Simulation summary

Compound & Case & Method & Remark & Result \\
\hline
Cu substituting for Se in free-standing monolayer 2H-WSe₂ & - & HSE06 & such sites, shapes and spins missed their lab check & net spin moment (charge -1) 2 μB; distance from the Cu atom to its nearest neighbour, W (charge -1) 2.59 Å; Bader charge of the Cu atom (charge -1) 0.00 e \\
Ru solutes at the symmetric Σ11 (113)[11̄0] tilt boundary in fcc Cu & occupying Cu lattice sites, 1.18 solutes per nm² & LAK + Landauer transport & the same calculation in r2SCAN missed its lab check on pure metals' clean boundaries; the solute hardly binds there; the solute's site lies off the boundary plane; may not be converged & specific resistance added to the clean boundary's 0.161 fΩ m²; specific resistance 0.228 fΩ m²; mean electron reflection probability 20.5 %; Landauer conductance per area 0.8993 ×10¹⁵ S/m² \\
aqueous conversion of [TiF3(OH)2]⁻ (trigonal bipyramidal, singlet) to [TiF3(OH)2(H2O)]⁻ (octahedral, singlet) & reaction balanced with liquid water & ωB97M-V/SMD//B3LYP-D4 with no outer waters & not checked against measurements & standard Gibbs energy change at 25 °C 7.7 kJ/mol \\
Ni adatom on Ni/Si-terminated fluorite NiSi2(331) & most stable termination, unreconstructed & RPBE & the same calculation in r2SCAN missed its lab check on pure metals' adatoms; a lower path may exist; this ideal face wouldn't be stable in equilibrium & migration barrier (along [-110]) 1.33 eV; migration barrier counted from the lowest metastable state on its path (along [-110]) 1.18 eV; migration barrier (across [-110]) 2.07 eV \\
corundum (Al₂O₃) & substitutional Ir impurity at the Al site, net magnetization 2 μB (q = +2), 1 μB (q = +1) & DD-r2SCAN + one-dimensional multiphonon theory with HSE06 coupling & from an extrapolated curve; such values missed their lab check badly, and real capture can be far faster & direct multiphonon capture cross-section at 300 K (hole capture at charge +1) 1.3e-20 cm² \\
gas-phase oxidative addition WCp2 + HCl → WHCp2Cl & - & r2SCAN-D4//ωB97X-D3(BJ) & the same calculation in ωB97M-V missed its lab check on activation energies; strong spin-orbit coupling is left out & activation enthalpy at 298 K (from separated reactants, singlet path) 22.2 kJ/mol \\
RuCp2 adsorbed on hydroxylated bixbyite In2O3(111), with 3.4 bridging OH per nm² & undissociated, 0.56 molecules/nm² & r2SCAN+rVV10 & - & net Bader charge on the adsorbate 0.03 e; vacuum level shift on adsorption -0.12 eV \\
non-crystalline Ga-Zn oxide of metal composition Ga:Zn = 1:5 & Zn atom (neighbours O at 1.91, 1.98 and 2.00 Å; nearest metal Zn at 2.84 Å; 2.47 Å from the defect) at an O vacancy (charge +1; the missing O was bonded to 4 Zn; nearest metals Zn at 1.8 Å, Zn at 2.1 Å, Zn at 2.3 Å, Zn at 2.5 Å and Zn at 3.4 Å) & LAK on r2SCAN geometries & not checked against measurements; a learned potential made the glass; the isotropic part lacks core polarization; this form is never the stable one in HSE06 & isotropic ⁶⁷Zn hyperfine coupling 63.1 MHz; principal ⁶⁷Zn hyperfine value (smallest in size) 55.4 MHz; principal ⁶⁷Zn hyperfine value (middle in size) 58.5 MHz; principal ⁶⁷Zn hyperfine value (largest in size) 75.3 MHz \\